Computed values

TaTiNbW4Cr [Cm]; r2SCAN; ρ_calc 14.53 g/cm^3; mean nearest-neighbour distance 2.644 Å; average distance from Nb to its 14 nearest neighbors 2.951 Å; average distance from Ti to its 14 nearest neighbors 2.940 Å
GaSF [R3m], sheet, 1 layer; HSE06+D3(BJ); calculated smallest direct gap 4.769 eV
CsMnF4 [P4/n], neutral manganese vacancy, 24-atom host supercell; r²SCAN+rVV10; net spin magnetization integrated over the cell 11 μ_B; maximum local spin moment 3.324 μ_B
Li3LaAs2 [P-3m1]; HSE06; V/N 19.1 Å³ per atom
Ni5Cu4 [I4/mmm], (001)-oriented surface, 3.5-Å-thick slab; r2SCAN; density of states within about 0.2 eV of the Fermi energy 0.871 states/eV per atom; spin polarisation of the electronic states near the Fermi level -66.43 %; maximum local spin moment 0.832 μ_B
Hf2TaNbO8 [Cmm2], (100)-oriented surface, 10.2-Å-thick slab; HSE06 (remark: doubtful: it includes the strain energy of another functional's geometry); E_surf 0.58 J m-2
TaNb7P8 [Amm2], neutral niobium vacancy (site 3 of 5), 32-atom host supercell; SCAN+rVV10; calculated highest occupied to lowest unoccupied eigenvalue gap 0.000 eV
SrBeSbH [P3m1], (11-20)-oriented surface, 8.4-Å-thick slab; HSE06; E_vac − E_CBM 2.84 eV
ScAu2Si [Cmcm], (001) surface, 6.9 Å film; PBEsol; mean nearest-neighbour distance 2.544 Å; distance between the top and bottom atomic planes of the slab 5.552 Å; minimum nearest-neighbour distance 2.388 Å
CaAu2In [P63/mmc], (10-10)-oriented surface, 12.2-Å-thick slab; v2-sregTM; density of states within about 0.2 eV of the Fermi energy 0.501 states/eV per atom
Ca2TaIr4Si3 [P-4m2], neutral Si-on-Ir antisite (site 1 of 3), 30-atom cell; r2SCAN; density of states within about 0.4 eV of the Fermi energy 0.491 states/eV per atom
SnGe4Si [Pm], lead atom occupying a tin lattice site (next to 3 Ge and 1 Si), substitution level 1/4; r2SCAN; lattice parameter a 7.117 Å; length of lattice vector b 4.093 Å; cell length c 10.05 Å; average distance from the dopant site to its 4 nearest neighbors 2.643 Å; relative change in mean atomic volume 0.790 %